Calculated properties

methylated a-SiO2 representing SiOCH, with surface densities of 2.8 nm⁻² for Si-CH3 and 1.4 nm⁻² for OH, reaction O-H* + AlCl3 → O-AlCl2* + HCl, 1.45 nm² cell, gas at 10 Pa / transition-state theory on HSE06-D3(BJ)//r2SCAN+rVV10 (remark: not checked against measurements; one patch of a glass that a learned potential made; the slab may have a lower form) / Arrhenius activation energy of desorption of the gaseous product (250 °C): 0.45 eV / log10 of the rate constant of desorption of the gaseous product in s⁻¹ (250 °C): 11.3